| compound | system | method | remark | log10 of the number of barrier crossings per second per free site from the gas at 1 Torr and 100 °C | log10 of the number of barrier crossings per second per free site from the gas at 1 Torr and 200 °C | log10 of the number of barrier crossings per second per free site from the gas at 1 Torr and 300 °C | log10 of the number of barrier crossings per second per free site from the gas at 1 Torr and 400 °C | log10 of the rate constant (s⁻¹) for reaction from the adsorbed state at 100 °C | log10 of the rate constant (s⁻¹) for reaction from the adsorbed state at 200 °C |
|---|---|---|---|---|---|---|---|---|---|
| a-SiO2 surface with an areal OH density of 4.1 × 10¹⁴ cm⁻² | reaction (O)2Ta(NMe2)3* + H2O → (O)2Ta(NMe2)2(OH)* + HNMe2 (co-reactant's ligand exchange; following O-H* + Ta(NMe2)5 → O-Ta(NMe2)4* + HNMe2 and then O-H* + O-Ta(NMe2)4* → (O)2Ta(NMe2)3* + HNMe2; the grafted Ta is bonded to two O of the surface), 1.45 nm² surface cell | transition-state theory on HSE06-D3(BJ)//r²SCAN+rVV10 | r2SCAN+rVV10 missed its lab check on barriers; a higher saddle may lie on the way; one patch of a glass that a learned potential made | 3.4 | 3.1 | 2.8 | 2.7 | 4.8 | 6.3 |